First-principles data

Compound & Symmetry & System & Method & Result \\
\hline
AlBP$_{2}$ & P3m1 & silicon substituting for boron (site 3 of 3), 1 in every 9 substituted & r2SCAN meta-GGA & calculated widest gap near the Fermi level 0.460 eV; calculated gap between filled and empty levels 0.000 eV \\
D1a MoNi$_{4}$(110) surface & - & 8.1 Å slab & DFT (PBE) & density of states within about 0.2 eV of the Fermi level 1.328 states/eV per atom \\